Calculated properties

Task: estimate the rev-vdW-DF2 result for *CH₃O → *CH₃ + *O over Rh(100).
Answer: C-O distance in the transition state (breaking bond) 1.87 Å, magnitude of the transition state's imaginary frequency (rigid slab) 597 cm-1, net Bader charge on the adsorbate in the transition state -0.53 e and zero-point correction to the forward barrier -0.11 eV